Computed values

Within r²SCAN, a neutral cobalt antisite on the germanium site (Co_Ge) in hexagonal Co3Y2Ge (#194) (36-atom cell, from the pure elements) (remark: doubtful: the cells may be in different spin or electronic states, so their differences needn't come from the stated change) is found to have an energy of formation of -0.83 eV.